Simulation summary

Q: What does ωB97M-V//ωB97X-D3(BJ) give for the gas-phase dissociation SiPhF2⁺ → SiPhF + F⁺ (remark: not checked against measurements)?
A: The dissociation energy (T = 0 K) is 15.35 eV.

Q: What does PBEsol ΔSCF on r²SCAN geometries give for the O$_\text{N}$–Ge$_\text{Si}$ complex in beta-trisilicon tetranitride (charge +1, on the N site with 3 Si at 1.73 Å, atom: N with 2 Si at 1.73 to 1.74 Å and 1 Ge at 1.79 Å, 1.8 Å from the defect) (remark: such values missed their lab check)?
A: The N 1s core-level shift relative to the same site in the perfect crystal is 0.76 eV and the N 1s core-level shift with respect to the site-averaged pristine bulk value is 0.85 eV.

Q: What does HSE06 on r²SCAN geometries give for an In atom (bonded to 5 O; 3.88 Å from the defect) at an O vacancy (charge +2; the missing O was bonded to 1 In, 1 Ga and 2 Zn; nearest metals Zn at 1.9 Å, In at 2.4 Å, Zn at 2.8 Å, Ga at 2.8 Å and Ga at 3.6 Å) in amorphous In-Ga-Zn oxide (In:Ga:Zn = 2:1:1) (remark: such values missed their lab check, which had only other elements; a learned potential made the glass; includes a lasting rearrangement of the glass)?
A: The ¹¹⁵In quadrupolar coupling constant C_Q is -286 MHz.

Q: What does PBEsol + harmonic transition-state theory on rescaled r²SCAN geometries and vibrations give for H$_\text{i}$ diffusion in NbN (niobium(III) nitride) (P-6m2) (over-barrier hopping only, along [001], where transport is fastest, 1 bar H$_2$ atmosphere, treated as an ideal dilute solution without compound formation) (remark: not checked against measurements)?
A: The base-10 logarithm of the permeability in atoms per meter per second at 100 °C is -6.6, the base-10 logarithm of the permeability in atoms per meter per second at 400 °C is 5.2 and the base-10 logarithm of the permeability in atoms per meter per second at 800 °C is 10.6.

Task: estimate the HSE06 ΔSCF on r²SCAN geometries result for an O atom (of a hydroxyl; neighbours Zn at 1.96 Å (which has 4 O), In at 2.13 Å (5 O); H at 0.979 Å; 0.98 Å from the defect) at interstitial H (charge +1; as a hydroxyl; nearest metals Zn at 2.3 Å, In at 2.5 Å, Zn at 2.6 Å, In at 2.7 Å and Zn at 3.2 Å) in amorphous In-Ga-Zn oxide (In:Ga:Zn = 1:1:2) (remark: a learned potential made the glass; without the cell's charged background, about 0.2 eV higher per unit of positive charge).
Answer: O 1s BE shift vs. mean O BE of the defect-free film 0.83 eV

Q: What does r²SCAN give for an O atom (bonded to 2 In and 1 Ga; 2.49 Å from the defect) at an O vacancy holding one H (charge -1; as H on metal; the missing O was bonded to 1 In and 2 Ga; nearest metals Ga at 1.9 Å, In at 2.5 Å, Ga at 2.7 Å, In at 3.0 Å and In at 3.6 Å) in In-Ga-Zn oxide (amorphous, 1:2:1 metal atomic ratio) (remark: not checked against measurements; a learned potential made the glass; metals trap two of the electrons, and in HSE06 such forms are almost never as stable as charge +1; includes a lasting rearrangement of the glass; without the cell's charged background, about 0.2 eV higher per unit of positive charge; with the core hole its sign may differ)?
A: The initial-state O 1s core-level binding energy shift relative to the O average in the defect-free film is 0.73 eV and the change in the atom's initial-state O 1s binding energy on introducing the defect is 0.27 eV.

Q: What does r²SCAN+rVV10 give for methoxytrimethylsilane adsorbed on OH-terminated amorphous Al$_2$O$_3$ (7.2 OH nm⁻²) (1.11 nm² periodic slab model) (remark: one patch of a glass that a learned potential made; the slab has a lower form)?
A: The Δμ$_z$ of the cell on adsorption, with z along the outward normal and positive meaning positive end outward is 0.49 e Å, the adsorption-energy ZPE correction is 0.08 eV and the harmonic entropy change of adsorption, ΔS$_{ads}$(250 °C, 1 bar) is -208 J/(mol K).

Q: What does HSE06 on r²SCAN+rVV10 geometries give for wurtzite GaN with Be on 18.8% of the cation sites and compensating vacancies on 6.25% of the N sites (stress-free, one quasi-random Ga39Be9N45 cell, lowest unconstrained path found for polarization reversal in 48 formula units) (remark: not checked against measurements)?
A: The polarization switching barrier is 93.8 meV per formula unit.

Q: What does r²SCAN+rVV10 give for SiH(NMe2)3 adsorbed on bare monoclinic ZrO2(-111) (associative (non-dissociative) adsorption at 0.75 nm⁻²)?
A: The deformation energy of the surface is 1.82 eV, the ΔE$_{def}$ of the adsorbate is 4.25 eV, the interaction energy of the strained adsorbate and surface in the distortion/interaction analysis is -7.95 eV and the adsorption energy contribution from nonlocal vdW correlation is -0.87 eV.

Q: What does r²SCAN+rVV10 give for an Gd_Hf–V_O pair at the 180° domain wall lying in the (010) plane of the polar o-phase (Pca2₁) of HfO$_2$ (with tetragonal displacements continuing across the wall and no slip of the polar layers, defect associate of charge +1 occupying (0, 0, 0) and (0.25, -0.25, -0.25) in reduced coordinates of the nonpolar parent, 3-fold coordinated oxygen site, 53 Å² of wall per associate) (remark: not checked against measurements; the defect's form is only metastable; uncorrected for its images' field, which can attract the wall; the defect changes its form as the wall passes)?
A: The absolute difference in defect energy between the two domains is 0.177 eV.

Q: What does r²SCAN give for Ag at the Σ7 (111) twist grain boundary in fcc Cu (substituted for Cu, areal solute concentration 0.86 atoms/nm²) (remark: the solute changed the boundary's structure)?
A: The shortest Ag–Cu interatomic distance is 2.43 angstrom, the q$_{Bader}$(Ag solute) is -0.12 e and the Δδ$_n$ (normal expansion, relative to clean GB) is 0.03 angstrom.

Q: What does GGA-PBEsol give for the B step (close-packed, with a triangular microfacet) on the N-ended (111) surface of TiN (Fm-3m) (unreconstructed, one layer high, from the vicinal (332) surface with terraces 13.8 Å wide, second lowest-energy edge termination in PBEsol at midway chemical potentials, whose least coordinated atom is N with 2 neighbours, with 0.33 more N atoms per period than the crystal and its terraces would have, for the N atom with 2 neighbours within 2.53 Å)?
A: The atomic shift from the bulk-truncated position perpendicular to the vicinal plane (positive toward the vacuum) is 0.03 angstrom and the average relative bond-length change Δd/d$_{bulk}$ is -14.5 %.

Task: estimate the transition-state theory on optB88-vdW//r²SCAN+rVV10 result for tetrakis(dimethylamido)hafnium adsorbed on a full inhibitor layer of (dimethylamino)trimethylsilane (bound by SiMe3(NMe2) → SiC5H14N* + ½ H2; 1.9 per nm²), less one molecule per cell, on clean ruthenium (0001) surface (1.57 nm² periodic slab model) (remark: not checked against measurements; with estimated vibrations).
Answer: activation energy of non-dissociative desorption at 250 °C (Arrhenius) 2.01 eV, log10 of the rate constant for non-dissociative desorption in s⁻¹ at 150 °C -0.4, log10 of the rate constant for non-dissociative desorption in s⁻¹ at 250 °C 4.2 and log10 of the rate constant for non-dissociative desorption in s⁻¹ at 350 °C 7.3

Q: What does a collision-limit estimate on ωB97M-V//PBE0-D3(BJ) with Lindemann falloff give for the gas-phase reaction CH3CH(CH3)NCHCHNC(CH2)CH3 → CH3C(CH2)NCHCHNC(CH3)CH3 + H (remark: not checked against measurements)?
A: The log10(k$_{max}$ / s⁻¹) at 300 °C in 100 Pa N$_2$, with k$_{max}$ an upper bound on the rate constant is -12.5.

Task: estimate the transition-state theory on r²SCAN-D4//PBE0-D3(BJ) result for the gas-phase reaction W(O)HCl3 → WOCl2 + HCl (remark: not checked against measurements; the products need a change of spin).
Answer: log10 of the high-pressure-limit rate constant in s⁻¹ at 200 °C -7.9, log10 of the high-pressure-limit rate constant in s⁻¹ at 300 °C -4.0 and log10 of the high-pressure-limit rate constant in s⁻¹ at 400 °C -1.3

Task: estimate the r²SCAN+rVV10//rev-vdW-DF2 result for surface-bound AlH(CH$_3$)$_2$ on aluminum-terminated θ-CuAl$_2$(001) (remark: the same calculation in rev-vdW-DF2 missed its lab check).
Answer: chemisorption or physisorption energy (negative if bound) -1.71 eV and formation energy with Al(s), CH$_4$(g) and H$_2$(g) as reference states 0.24 eV